SiO(SO3) in Pnma was studied in r2SCAN+rVV10, where its net magnetic moment equals 0.0 μB/atom.
Li2Rh3As in P-3m1 was studied in DFT-r2SCAN, where its net magnetic moment equals 0.0 μB/atom.